Simulation summary

Formula; Symmetry; Case; Theory; Remark; Formation energy with Fermi level in mid gap [eV]; Most stable charge with Fermi level in mid gap [e]; Formation energy with Fermi level at valence band top (charge -1) [eV]
cubic In3AlAs4; P-43m; magnesium atom occupying an aluminum lattice site, ordered alloy, chemical potentials referenced to the elemental phases; HSE06; not checked against measurements; 0.48; -1; 0.99